Simulation summary

crystal	space group	system	method	remark	net magnetization [μB/atom]	measured
La4Mn3RuSi4	Pmm2, No. 25	-	DFT-PBEsol	-	0.5	-
NbTi3O8	C2/m	-	DFT-PBE	-	0.0	-
rock-salt europium sulphide	Fm-3m, No. 225	+1.6% [111] uniaxial strain, lateral dimensions fixed	DFT-PBEsol	-	3.5	unstrained EuS (Fm-3m): saturation moment per atom = 3.4 μB
Rb3Co2F9	P63/mmc, No. 194	-	PBE+U	-	0.6	-
KNa4MnO4	Pmn21, No. 31	-	PBE+U	-	0.4	-
Li2FeO2	P-3m1, No. 164	lattice parameters set to Li2MnO2 values	vdW-DF	-	0.8	-
VPtSe4	-	atomically thin sheet	DFT-PBEsol	-	0.2	-
CaMnAsBi	I4/mmm, No. 139	+1.5% (001) biaxial strain	HSE03	-	0.0	-
Rb2MoCl6	Fm-3m, No. 225	-	DFT-HSE06	-	0.2	-
ordered MnSe0.5Te0.5	R3m, No. 160	FM state	DFT-PBE	-	2.4	-
CsCuVO4	P31c, No. 159	-	DFT-r2SCAN	-	0.1	-
TiNbS4	-	sheet	DFT-PBE	-	0.2	-
Co2Ni3Cu2	R3m	-2% biaxial strain in the (0001) plane	AM05	-	0.7	-
Mn2BiAs	P-6m2, No. 187	-	RPBE	-	1.7	-
SnVS4	-	atomically thin sheet	RPBE	-	0.1	-
Ba3Mn2S8	R-3m, No. 166	-	DFT-PBE	not the ground state	0.3	-
rutile vanadium(IV) oxide	-	-	DFT-PBEsol	-	0.3	-
TiPtSe2Te2	P-3m1, No. 164	-	r2SCAN+rVV10	-	0.0	-
CrMnB8	C2/m	+1.5% biaxial strain in the (001) plane	DFT-PBEsol	-	0.1	-
VCrCSi	R3m, No. 160	-	DFT-PBEsol	-	0.1	-
CrTaN2	P4/mmm	-	LAK	-	0.7	-
MnFeTi2O6	R3, No. 146	under 3 GPa	DFT-r2SCAN	-	0.1	-
KTl2VF6	P-1, No. 2	-	DFT-r2SCAN	-	0.2	-
cobalt monoaluminide (CoAl)	R-3m, No. 166	R-3m atomic arrangement	DFT-PBE	-	0.4	-